Calculated properties

crystal & symmetry & theory & crystallographic density D$_{x}$ [g/cm^3] & energy above the convex hull of competing phases [meV per atom] & cohesive energy [eV atom⁻¹] \\
\hline
Ag2SnBr4 & I4/mmm & r2SCAN+rVV10 & 5.60 & 41 & 2.81 \\